Computed values

TM predicts that TiCo$_2$Al$_2$ [#160] has a magnetization M of 0.28 Bohr magnetons per atom. v2-sregTM predicts that SmAgPb [#186] has a magnetization M of 1.89 Bohr magnetons per atom. GGA-PBEsol predicts that CrIr$_3$ [#221] has a magnetization M of 0.27 Bohr magnetons per atom. r²SCAN predicts that Na$_2$TiAlTe$_4$ [#164] (2/2 superlattice) has a magnetization M of 0.12 Bohr magnetons per atom. GGA-PBEsol gives Li$_2$MnBr$_2$Cl$_2$ [#65] (1/1 superlattice) a magnetization M of 0.71 Bohr magnetons per atom. r²SCAN gives Fe$_2$Co$_4$ZnSi [#123] (1/1 superlattice) a magnetization M of 1.28 Bohr magnetons per atom. GGA-PBEsol predicts that Pt$_2$Pd$_2$Fe$_3$Co$_3$ [#31] (2/2 superlattice) has a magnetization M of 1.47 Bohr magnetons per atom. WC predicts that Na2ZnFeF6 [Amm2] (2 + 2 superlattice) has a magnetization M of 0.40 Bohr magnetons per atom. rMS-RPBEl gives MnVFeSi [#119] (3/3 superlattice) a magnetization M of 1.07 Bohr magnetons per atom. LDA predicts that Hf$_4$Fe$_3$Ir [#123] has a magnetization M of 0.09 Bohr magnetons per atom. LDA gives CaMnAsH [P4/nmm] a magnetization M of 0.40 Bohr magnetons per atom. LAK gives Ba2FeRuO6 [Fm-3m] a magnetization M of 0.80 Bohr magnetons per atom.